Relaxed structures from a DFT study of the reaction O-Co(C5H5)* + H2O → O-Co(OH)* + CpH (co-reactant's ligand exchange; following O-H* + CoCp2 → O-Co(C5H5)* + CpH; the grafted Co is bonded to two O of the surface) on hydroxylated monoclinic HfO2(-111), with 2.3 terminal OH and 2.3 bridging OH per nm²

They can include metastable forms and reference structures, such as a clean host or a free molecule. Learned potentials proposed many of the starting structures, and made any amorphous part.

A slab (C5CoH18Hf36O79, net moment 1 μB), relaxed in r2SCAN+rVV10 with the first 45 atoms held:
139
Lattice="11.8704 0 0 -4.9449 11.0328 0 0 0 27.5" pbc="T T F"
H 5.751 0.775 6.004
H 0.148 4.439 6
H 6.411 8.122 6.001
O 6.536 0.742 6.556
O 0.933 4.409 6.553
O 7.196 8.091 6.554
H 7.313 2.317 6.789
H 1.708 5.995 6.787
H -3.897 9.674 6.787
O 7.827 3.063 7.194
O 2.221 6.74 7.193
O -3.384 10.418 7.194
O 10.59 0.437 7.717
O 4.985 4.115 7.717
O -0.62 7.793 7.717
O 4.18 0.523 7.891
O -1.425 4.201 7.891
O 4.84 7.878 7.891
O 1.743 1.992 8.309
Hf 9.5 2.307 8.263
O 8.008 5.67 8.308
Hf 3.895 5.984 8.263
O 2.403 9.348 8.307
Hf -1.71 9.662 8.263
Hf 6.26 0.164 8.485
O 8.253 0.694 8.528
Hf 3.756 2.563 8.468
Hf 0.655 3.841 8.484
O 2.648 4.372 8.528
Hf -1.849 6.241 8.467
Hf 6.92 7.519 8.484
O -2.957 8.05 8.527
Hf 4.416 9.918 8.467
Hf 0.508 0.409 8.787
Hf 6.774 4.087 8.787
Hf 1.168 7.764 8.787
O 5.817 2.116 9.188
O 0.213 5.793 9.187
O 6.478 9.47 9.187
O -0.556 2.245 9.378
O 5.71 5.923 9.378
O 0.104 9.6 9.378
O 8.502 3.201 9.728
O 2.897 6.879 9.728
O -2.708 10.556 9.728
O 3.702 2.765 10.435
O -1.903 6.456 10.436
O 4.354 10.122 10.438
O 6.62 0.147 10.793
O 1.009 3.83 10.784
O 7.273 7.499 10.797
O 0.206 0.303 10.939
O 6.474 3.975 10.941
O 0.866 7.657 10.941
Hf 5.499 1.974 11.296
Hf -0.12 5.659 11.304
Hf 6.137 9.341 11.317
Hf -0.266 2.278 11.539
Hf 6 5.957 11.54
O 4.23 0.416 11.615
O -1.386 4.092 11.596
O 4.88 7.763 11.623
Hf 0.397 9.636 11.552
O 9.63 1.681 11.686
Hf 8.513 3.491 11.747
O 4.016 5.36 11.667
Hf 2.901 7.171 11.749
O -1.577 9.036 11.685
Hf -2.693 10.852 11.744
Hf 8.383 0.105 12.013
Hf 2.756 3.8 11.977
Hf -2.839 7.469 11.996
O 1.777 1.798 12.347
O 8.041 5.473 12.356
O 2.419 9.148 12.37
O 7.239 1.941 12.517
O 1.624 5.628 12.509
O -3.962 9.308 12.481
O 4.556 3.012 12.846
O -1.061 6.663 12.874
O 5.193 10.339 12.874
O -0.259 2.587 13.56
O 5.98 6.182 13.574
O 0.364 9.896 13.593
O 8.797 3.521 13.901
O 3.188 7.19 13.909
O -2.377 10.892 13.918
O 2.433 3.674 14.078
O -3.172 7.337 14.112
O 3.087 11.005 14.125
Hf 1.477 1.697 14.489
Hf 7.738 5.351 14.493
Hf 2.117 9.031 14.512
O 5.602 1.414 14.741
O 6.24 8.73 14.699
Hf -3.654 9.32 14.746
Hf 7.599 1.938 14.794
Hf 4.497 3.235 14.806
O -0.004 5.074 14.793
Hf 1.987 5.609 14.806
O 0.226 0.127 14.857
Hf -1.117 6.847 14.87
Hf 5.139 10.571 14.917
Hf -1.264 3.453 15.032
O 6.513 3.782 15.021
Hf 4.996 7.148 15.01
O 0.898 7.452 15.028
Hf -0.584 10.88 15.045
O 9.656 1.599 15.4
O 4.06 5.254 15.418
O -1.538 8.948 15.431
O 3.27 1.691 15.571
O -2.36 5.279 15.566
O 3.883 8.958 15.598
O 0.422 2.697 16.091
O 6.69 6.413 16.109
O 1.087 10.101 16.104
H 0.938 3.436 16.501
H 7.217 7.146 16.488
H 1.614 10.857 16.488
O 7.319 1.336 16.731
O 1.716 5.022 16.745
O -3.807 9.025 16.7
H 6.731 9.813 17.091
O 5.82 10.273 17.086
Co -2.121 8.441 17.198
H 8.119 1.306 17.263
H 2.516 4.975 17.275
H -0.302 6.142 17.379
H 5.213 9.663 17.52
C -0.868 6.926 17.875
H 0.609 8.609 17.896
H 9.026 5.996 18.337
C -0.327 8.206 18.25
C -2.16 6.822 18.457
C -1.26 8.871 19.072
C -2.413 8.037 19.169
H -1.153 9.862 19.485
H -3.336 8.288 19.671

A slab (C5CoH16Hf36O78, net moment 1 μB), relaxed in r2SCAN+rVV10 with the first 45 atoms held:
136
Lattice="11.8704 0 0 -4.9449 11.0328 0 0 0 27.5" pbc="T T F"
H 5.751 0.775 6.004
H 0.148 4.439 6
H 6.411 8.122 6.001
O 6.536 0.742 6.556
O 0.933 4.409 6.553
O 7.196 8.091 6.554
H 7.313 2.317 6.789
H 1.708 5.995 6.787
H -3.897 9.674 6.787
O 7.827 3.063 7.194
O 2.221 6.74 7.193
O -3.384 10.418 7.194
O 10.59 0.437 7.717
O 4.985 4.115 7.717
O -0.62 7.793 7.717
O 4.18 0.523 7.891
O -1.425 4.201 7.891
O 4.84 7.878 7.891
O 1.743 1.992 8.309
Hf 9.5 2.307 8.263
O 8.008 5.67 8.308
Hf 3.895 5.984 8.263
O 2.403 9.348 8.307
Hf -1.71 9.662 8.263
Hf 6.26 0.164 8.485
O 8.253 0.694 8.528
Hf 3.756 2.563 8.468
Hf 0.655 3.841 8.484
O 2.648 4.372 8.528
Hf -1.849 6.241 8.467
Hf 6.92 7.519 8.484
O -2.957 8.05 8.527
Hf 4.416 9.918 8.467
Hf 0.508 0.409 8.787
Hf 6.774 4.087 8.787
Hf 1.168 7.764 8.787
O 5.817 2.116 9.188
O 0.213 5.793 9.187
O 6.478 9.47 9.187
O -0.556 2.245 9.378
O 5.71 5.923 9.378
O 0.104 9.6 9.378
O 8.502 3.201 9.728
O 2.897 6.879 9.728
O -2.708 10.556 9.728
O 3.697 2.765 10.435
O -1.906 6.448 10.439
O 4.357 10.117 10.432
O 6.611 0.146 10.783
O 1.007 3.827 10.79
O 7.277 7.496 10.791
O 0.206 0.3 10.937
O 6.472 3.979 10.938
O 0.867 7.655 10.941
Hf 5.489 1.977 11.294
Hf -0.122 5.661 11.308
Hf 6.156 9.328 11.294
Hf -0.267 2.276 11.542
Hf 6 5.957 11.546
O 4.226 0.414 11.625
O -1.381 4.089 11.617
O 4.884 7.769 11.618
Hf 0.392 9.631 11.551
O 9.625 1.681 11.671
Hf 8.511 3.495 11.749
O 4.018 5.361 11.674
O -1.578 9.035 11.684
Hf 2.907 7.173 11.75
Hf -2.698 10.845 11.754
Hf 8.361 0.119 11.977
Hf 2.754 3.798 11.982
Hf -2.836 7.469 12.008
O 1.773 1.791 12.357
O 8.035 5.471 12.363
O 2.426 9.15 12.361
O 7.233 1.948 12.497
O 1.632 5.63 12.512
O -3.97 9.302 12.487
O 4.553 3.017 12.844
O 5.207 10.366 12.839
O -1.053 6.668 12.872
O -0.274 2.532 13.573
O 5.981 6.212 13.579
O 0.373 9.891 13.587
O 8.799 3.502 13.904
O 3.202 7.204 13.921
O -2.401 10.884 13.937
O 2.427 3.661 14.081
O -3.16 7.331 14.108
O 3.084 11.02 14.079
Hf 1.473 1.678 14.51
Hf 7.736 5.358 14.508
Hf 2.122 9.036 14.51
O 5.6 1.412 14.724
O 6.232 8.755 14.715
Hf 7.594 1.935 14.79
Hf 4.495 3.23 14.805
O -0.001 5.057 14.776
Hf 1.994 5.606 14.798
Hf -3.658 9.289 14.819
Hf 5.138 10.57 14.802
Hf -1.107 6.837 14.883
O 0.222 0.106 14.999
Hf -1.265 3.442 15.036
O 6.509 3.781 15.01
Hf 5.008 7.149 15.039
O 0.913 7.445 15.023
Hf -0.585 10.872 15.039
O 9.656 1.567 15.415
O 4.062 5.252 15.41
O -1.499 8.954 15.432
O 3.272 1.686 15.576
O -2.354 5.261 15.562
O 3.914 9.023 15.58
O 0.42 2.7 16.101
O 6.705 6.423 16.098
O 1.099 10.107 16.091
H 0.94 3.447 16.498
H 7.241 7.177 16.474
H 1.619 10.862 16.483
O 7.297 1.352 16.725
O 1.725 4.997 16.731
O -3.744 8.68 16.667
Co -2.021 8.337 17.185
H 8.086 1.309 17.271
H 2.518 4.956 17.273
H -0.184 6.049 17.375
H 0.727 8.525 17.849
C -0.745 6.838 17.864
C -0.205 8.123 18.215
H 9.14 5.933 18.347
C -2.034 6.75 18.46
C -1.128 8.8 19.043
C -2.277 7.969 19.169
H -1.011 9.795 19.445
H -3.197 8.226 19.671

A slab (CoH12Hf36O79, net moment 3 μB), relaxed in r2SCAN+rVV10 with the first 45 atoms held:
128
Lattice="11.8704 0 0 -4.9449 11.0328 0 0 0 27.5" pbc="T T F"
H 5.751 0.775 6.004
H 0.148 4.439 6
H 6.411 8.122 6.001
O 6.536 0.742 6.556
O 0.933 4.409 6.553
O 7.196 8.091 6.554
H 7.313 2.317 6.789
H 1.708 5.995 6.787
H -3.897 9.674 6.787
O 7.827 3.063 7.194
O 2.221 6.74 7.193
O -3.384 10.418 7.194
O 10.59 0.437 7.717
O 4.985 4.115 7.717
O -0.62 7.793 7.717
O 4.18 0.523 7.891
O -1.425 4.201 7.891
O 4.84 7.878 7.891
O 1.743 1.992 8.309
Hf 9.5 2.307 8.263
O 8.008 5.67 8.308
Hf 3.895 5.984 8.263
O 2.403 9.348 8.307
Hf -1.71 9.662 8.263
Hf 6.26 0.164 8.485
O 8.253 0.694 8.528
Hf 3.756 2.563 8.468
Hf 0.655 3.841 8.484
O 2.648 4.372 8.528
Hf -1.849 6.241 8.467
Hf 6.92 7.519 8.484
O -2.957 8.05 8.527
Hf 4.416 9.918 8.467
Hf 0.508 0.409 8.787
Hf 6.774 4.087 8.787
Hf 1.168 7.764 8.787
O 5.817 2.115 9.188
O 0.213 5.793 9.187
O 6.478 9.47 9.187
O -0.555 2.245 9.378
O 5.71 5.923 9.378
O 0.105 9.6 9.378
O 8.502 3.201 9.728
O 2.897 6.879 9.728
O -2.708 10.556 9.728
O 3.696 2.754 10.435
O -1.908 6.441 10.433
O 4.356 10.118 10.431
O 6.606 0.148 10.794
O 1.011 3.817 10.785
O 7.274 7.502 10.789
O 0.208 0.299 10.937
O 6.472 3.978 10.936
O 0.864 7.659 10.943
Hf 5.492 1.976 11.295
Hf -0.109 5.651 11.289
Hf 6.148 9.333 11.292
Hf -0.268 2.271 11.544
Hf 5.996 5.953 11.545
O 4.228 0.411 11.641
O -1.378 4.088 11.612
O 4.886 7.768 11.621
Hf 0.388 9.635 11.596
O 9.624 1.684 11.669
Hf 8.514 3.496 11.748
O 4.019 5.359 11.666
Hf 2.902 7.175 11.747
O -1.585 9.031 11.684
Hf -2.687 10.845 11.758
Hf 8.357 0.123 11.978
Hf 2.758 3.799 11.978
Hf -2.848 7.467 11.982
O 1.778 1.778 12.366
O 8.038 5.47 12.356
O 2.43 9.154 12.354
O 7.234 1.956 12.506
O 1.631 5.632 12.492
O -3.971 9.311 12.498
O 4.561 3.016 12.841
O -1.054 6.671 12.836
O 5.206 10.372 12.829
O -0.278 2.531 13.571
O 5.982 6.189 13.579
O 0.358 9.864 13.638
O 8.808 3.521 13.917
O 3.201 7.188 13.911
O -2.383 10.852 13.987
O 2.425 3.676 14.059
O -3.173 7.331 14.081
O 3.09 11.022 14.073
Hf 1.473 1.675 14.506
Hf 7.74 5.356 14.506
Hf 2.113 9.026 14.501
O 0 5.043 14.731
O 6.233 8.739 14.666
O 5.601 1.409 14.777
Hf 7.599 1.933 14.801
Hf 4.496 3.243 14.8
Hf 1.992 5.596 14.804
Hf -1.095 6.836 14.797
Hf -3.681 9.278 14.769
Hf 5.131 10.566 14.791
O 0.215 0.094 14.967
Hf -1.256 3.448 15.036
O 6.52 3.779 15.011
Hf 4.995 7.146 15.026
O 0.911 7.421 15.016
Hf -0.588 10.905 15.181
O 9.664 1.566 15.403
O 4.059 5.252 15.417
O 3.255 1.742 15.535
O -1.5 8.819 15.468
O -2.336 5.319 15.574
O 3.937 9.007 15.561
O 0.42 2.696 16.096
O 6.691 6.408 16.094
O 1.226 10.072 16.085
H 0.939 3.445 16.497
H 7.207 7.128 16.524
H 1.742 10.832 16.47
O 7.343 1.349 16.739
O 1.699 4.988 16.727
O -3.873 8.772 16.728
Co -2.301 9.39 17.189
H 8.147 1.323 17.265
H 2.484 4.941 17.279
O -0.986 10.71 17.349
H -0.15 10.33 17.657

A slab (CoH12Hf36O79, net moment 3 μB), relaxed in r2SCAN+rVV10 with the first 45 atoms held:
128
Lattice="11.8704 0 0 -4.9449 11.0328 0 0 0 27.5" pbc="T T F"
H 5.751 0.775 6.004
H 0.148 4.439 6
H 6.411 8.122 6.001
O 6.536 0.742 6.556
O 0.933 4.409 6.553
O 7.196 8.091 6.554
H 7.313 2.317 6.789
H 1.708 5.995 6.787
H -3.897 9.674 6.787
O 7.827 3.063 7.194
O 2.221 6.74 7.193
O -3.384 10.418 7.194
O 10.59 0.437 7.717
O 4.985 4.115 7.717
O -0.62 7.793 7.717
O 4.18 0.523 7.891
O -1.425 4.201 7.891
O 4.84 7.878 7.891
O 1.743 1.992 8.309
Hf 9.5 2.307 8.263
O 8.008 5.67 8.308
Hf 3.895 5.984 8.263
O 2.403 9.348 8.307
Hf -1.71 9.662 8.263
Hf 6.26 0.164 8.485
O 8.253 0.694 8.528
Hf 3.756 2.563 8.468
Hf 0.655 3.841 8.484
O 2.648 4.372 8.528
Hf -1.849 6.241 8.467
Hf 6.92 7.519 8.484
O -2.957 8.05 8.527
Hf 4.416 9.918 8.467
Hf 0.508 0.409 8.787
Hf 6.774 4.087 8.787
Hf 1.168 7.764 8.787
O 5.817 2.115 9.188
O 0.213 5.793 9.187
O 6.478 9.47 9.187
O -0.555 2.245 9.378
O 5.71 5.923 9.378
O 0.105 9.6 9.378
O 8.502 3.201 9.728
O 2.897 6.879 9.728
O -2.708 10.556 9.728
O 3.696 2.752 10.433
O -1.907 6.444 10.432
O 4.356 10.122 10.432
O 6.608 0.148 10.795
O 1.01 3.816 10.784
O 7.274 7.504 10.789
O 0.207 0.299 10.938
O 6.472 3.978 10.936
O 0.864 7.659 10.942
Hf 5.495 1.975 11.294
Hf -0.11 5.651 11.289
Hf 6.147 9.334 11.293
Hf -0.268 2.272 11.545
Hf 5.997 5.954 11.545
O 4.23 0.41 11.642
O -1.38 4.089 11.607
O 4.886 7.767 11.619
Hf 0.389 9.634 11.596
O 9.624 1.684 11.676
Hf 8.513 3.497 11.749
O 4.02 5.357 11.665
Hf 2.903 7.172 11.745
O -1.583 9.031 11.686
Hf -2.687 10.845 11.757
Hf 8.356 0.124 11.985
Hf 2.757 3.798 11.974
Hf -2.848 7.468 11.982
O 1.78 1.777 12.364
O 8.038 5.473 12.354
O 2.432 9.151 12.352
O 7.234 1.957 12.51
O 1.63 5.631 12.49
O -3.97 9.313 12.498
O 4.561 3.013 12.835
O -1.053 6.67 12.837
O 5.2 10.366 12.833
O -0.266 2.551 13.568
O 5.983 6.19 13.579
O 0.364 9.864 13.641
O 8.806 3.534 13.92
O 3.203 7.183 13.908
O -2.376 10.853 13.985
O 2.427 3.677 14.055
O -3.17 7.333 14.083
O 3.077 11.015 14.086
Hf 1.472 1.677 14.504
Hf 7.743 5.358 14.507
Hf 2.125 9.017 14.492
O 0.001 5.044 14.733
O 6.24 8.735 14.673
O 5.601 1.412 14.795
Hf 7.616 1.939 14.812
Hf 4.495 3.246 14.789
Hf 1.991 5.595 14.805
Hf -1.093 6.836 14.799
Hf -3.678 9.279 14.771
Hf 5.132 10.565 14.796
O 0.22 0.094 14.956
Hf -1.256 3.446 15.042
O 6.516 3.782 15.007
Hf 4.998 7.145 15.029
O 0.914 7.422 15.017
Hf -0.587 10.906 15.172
O 9.679 1.549 15.338
O 4.06 5.251 15.419
O 3.255 1.744 15.537
O -1.492 8.823 15.473
O -2.334 5.323 15.576
O 3.938 8.996 15.558
O 0.421 2.693 16.096
O 6.691 6.406 16.1
O 1.251 10.071 16.094
H 0.939 3.44 16.501
H 7.207 7.124 16.531
H 1.807 10.783 16.476
O 1.701 4.987 16.727
O -3.864 8.785 16.732
O 7.457 1.525 16.784
Co -2.295 9.405 17.192
H 6.676 1.79 17.276
H 2.485 4.945 17.28
O -0.949 10.702 17.349
H -0.123 10.265 17.609

A slab (CoH12Hf36O79, net moment 3 μB), relaxed in r2SCAN+rVV10 with the first 45 atoms held:
128
Lattice="11.8704 0 0 -4.9449 11.0328 0 0 0 27.5" pbc="T T F"
H 5.751 0.775 6.004
H 0.148 4.439 6
H 6.411 8.122 6.001
O 6.536 0.742 6.556
O 0.933 4.409 6.553
O 7.196 8.091 6.554
H 7.313 2.317 6.789
H 1.708 5.995 6.787
H -3.897 9.674 6.787
O 7.827 3.063 7.194
O 2.221 6.74 7.193
O -3.384 10.418 7.194
O 10.59 0.437 7.717
O 4.985 4.115 7.717
O -0.62 7.793 7.717
O 4.18 0.523 7.891
O -1.425 4.201 7.891
O 4.84 7.878 7.891
O 1.743 1.992 8.309
Hf 9.5 2.307 8.263
O 8.008 5.67 8.308
Hf 3.895 5.984 8.263
O 2.403 9.348 8.307
Hf -1.71 9.662 8.263
Hf 6.26 0.164 8.485
O 8.253 0.694 8.528
Hf 3.756 2.563 8.468
Hf 0.655 3.841 8.484
O 2.648 4.372 8.528
Hf -1.849 6.241 8.467
Hf 6.92 7.519 8.484
O -2.957 8.05 8.527
Hf 4.416 9.918 8.467
Hf 0.508 0.409 8.787
Hf 6.774 4.087 8.787
Hf 1.168 7.764 8.787
O 5.817 2.116 9.188
O 0.213 5.793 9.187
O 6.478 9.47 9.187
O -0.556 2.245 9.378
O 5.71 5.923 9.378
O 0.104 9.6 9.378
O 8.502 3.201 9.728
O 2.897 6.879 9.728
O -2.708 10.556 9.728
O 3.694 2.751 10.434
O -1.909 6.439 10.433
O 4.357 10.12 10.432
O 6.605 0.146 10.792
O 1.008 3.816 10.785
O 7.274 7.504 10.791
O 0.208 0.298 10.937
O 6.472 3.978 10.936
O 0.864 7.658 10.942
Hf 5.493 1.975 11.294
Hf -0.11 5.65 11.289
Hf 6.147 9.335 11.294
Hf -0.269 2.27 11.545
Hf 5.996 5.954 11.544
O 4.228 0.41 11.643
O -1.377 4.087 11.62
O 4.887 7.769 11.621
Hf 0.389 9.633 11.593
O 9.623 1.683 11.668
Hf 8.512 3.493 11.75
O 4.019 5.36 11.665
Hf 2.903 7.177 11.747
O -1.587 9.031 11.681
Hf -2.687 10.844 11.757
Hf 8.356 0.123 11.98
Hf 2.758 3.8 11.973
Hf -2.847 7.467 11.982
O 1.777 1.777 12.366
O 8.038 5.469 12.358
O 2.433 9.155 12.352
O 7.233 1.954 12.503
O 1.63 5.632 12.49
O -3.971 9.313 12.504
O 4.559 3.017 12.835
O -1.053 6.671 12.836
O 5.208 10.376 12.834
O -0.281 2.518 13.576
O 5.981 6.192 13.577
O 0.354 9.846 13.63
O 8.804 3.514 13.922
O 3.201 7.188 13.91
O -2.385 10.86 13.993
O 2.422 3.674 14.053
O -3.167 7.334 14.082
O 3.087 11.022 14.077
Hf 1.473 1.677 14.507
Hf 7.739 5.355 14.507
Hf 2.112 9.026 14.501
O -0.004 5.037 14.728
O 6.233 8.741 14.671
O 5.589 1.408 14.77
Hf 7.59 1.927 14.816
Hf 4.496 3.249 14.792
Hf 1.988 5.595 14.797
Hf -1.094 6.836 14.797
Hf -3.683 9.275 14.775
Hf 5.13 10.568 14.796
O 0.221 0.091 14.995
Hf -1.261 3.443 15.037
O 6.515 3.78 15.005
Hf 4.995 7.145 15.026
O 0.91 7.414 15.007
Hf -0.585 10.89 15.177
O 9.662 1.561 15.412
O 4.055 5.253 15.417
O -1.489 8.827 15.484
O 3.251 1.767 15.559
O -2.337 5.318 15.574
O 3.935 9.008 15.562
O 0.42 2.697 16.102
O 6.685 6.401 16.091
O 1.188 10.049 16.068
H 0.937 3.455 16.49
H 7.21 7.126 16.512
H 1.666 10.763 16.551
O 1.697 4.985 16.723
O -3.864 8.693 16.713
O 7.324 1.39 16.755
Co -2.299 9.318 17.218
H 8.119 1.372 17.294
H 2.486 4.952 17.269
O -1.153 10.801 17.278
H 3.421 0.609 17.566

A slab (CoH12Hf36O79, net moment 3 μB), relaxed in r2SCAN+rVV10 with the first 45 atoms held:
128
Lattice="11.8704 0 0 -4.9449 11.0328 0 0 0 27.5" pbc="T T F"
H 5.751 0.775 6.004
H 0.148 4.439 6
H 6.411 8.122 6.001
O 6.536 0.742 6.556
O 0.933 4.409 6.553
O 7.196 8.091 6.554
H 7.313 2.317 6.789
H 1.708 5.995 6.787
H -3.897 9.674 6.787
O 7.827 3.063 7.194
O 2.221 6.74 7.193
O -3.384 10.418 7.194
O 10.59 0.437 7.717
O 4.985 4.115 7.717
O -0.62 7.793 7.717
O 4.18 0.523 7.891
O -1.425 4.201 7.891
O 4.84 7.878 7.891
O 1.743 1.992 8.309
Hf 9.5 2.307 8.263
O 8.008 5.67 8.308
Hf 3.895 5.984 8.263
O 2.403 9.348 8.307
Hf -1.71 9.662 8.263
Hf 6.26 0.164 8.485
O 8.253 0.694 8.528
Hf 3.756 2.563 8.468
Hf 0.655 3.841 8.484
O 2.648 4.372 8.528
Hf -1.849 6.241 8.467
Hf 6.92 7.519 8.484
O -2.957 8.05 8.527
Hf 4.416 9.918 8.467
Hf 0.508 0.409 8.787
Hf 6.774 4.087 8.787
Hf 1.168 7.764 8.787
O 5.817 2.116 9.188
O 0.213 5.793 9.187
O 6.478 9.47 9.187
O -0.556 2.245 9.378
O 5.71 5.923 9.378
O 0.104 9.6 9.378
O 8.502 3.201 9.728
O 2.897 6.879 9.728
O -2.708 10.556 9.728
O 3.694 2.751 10.433
O -1.909 6.439 10.433
O 4.358 10.119 10.432
O 6.605 0.147 10.792
O 1.008 3.816 10.785
O 7.274 7.504 10.791
O 0.208 0.298 10.937
O 6.472 3.978 10.936
O 0.864 7.658 10.942
Hf 5.493 1.975 11.294
Hf -0.11 5.65 11.289
Hf 6.148 9.335 11.294
Hf -0.269 2.27 11.545
Hf 5.996 5.953 11.545
O 4.228 0.41 11.643
O -1.378 4.087 11.619
O 4.887 7.769 11.62
Hf 0.389 9.633 11.593
O 9.623 1.683 11.668
Hf 8.512 3.494 11.75
O 4.019 5.36 11.665
Hf 2.903 7.177 11.747
O -1.588 9.031 11.68
Hf -2.687 10.844 11.758
Hf 8.356 0.123 11.98
Hf 2.758 3.8 11.973
Hf -2.847 7.467 11.982
O 1.777 1.777 12.366
O 8.038 5.469 12.358
O 2.433 9.155 12.352
O 7.233 1.954 12.503
O 1.63 5.632 12.49
O -3.971 9.313 12.504
O 4.559 3.018 12.835
O -1.053 6.672 12.836
O 5.208 10.376 12.833
O -0.281 2.518 13.576
O 5.981 6.192 13.577
O 0.354 9.847 13.63
O 8.804 3.514 13.921
O 3.201 7.187 13.91
O -2.385 10.859 13.993
O 2.422 3.674 14.052
O -3.167 7.334 14.082
O 3.087 11.022 14.076
Hf 1.473 1.677 14.507
Hf 7.739 5.355 14.508
Hf 2.112 9.026 14.501
O -0.004 5.037 14.728
O 6.232 8.741 14.669
O 5.589 1.409 14.769
Hf 7.591 1.927 14.815
Hf 4.497 3.249 14.792
Hf 1.989 5.595 14.797
Hf -1.094 6.836 14.797
Hf -3.683 9.275 14.775
Hf 5.13 10.567 14.796
O 0.22 0.091 14.993
Hf -1.261 3.444 15.037
O 6.515 3.78 15.005
Hf 4.995 7.145 15.027
O 0.91 7.414 15.007
Hf -0.585 10.89 15.177
O 9.661 1.561 15.412
O 4.055 5.253 15.417
O -1.488 8.826 15.483
O 3.251 1.767 15.559
O -2.337 5.318 15.574
O 3.935 9.008 15.562
O 0.42 2.697 16.102
O 6.685 6.4 16.091
O 1.189 10.05 16.068
H 0.937 3.455 16.49
H 7.21 7.125 16.512
H 1.667 10.765 16.55
O 1.697 4.985 16.723
O -3.865 8.691 16.712
O 7.324 1.387 16.754
Co -2.3 9.317 17.218
H 8.118 1.369 17.294
H 2.486 4.952 17.269
O -1.153 10.8 17.279
H 3.421 0.608 17.568
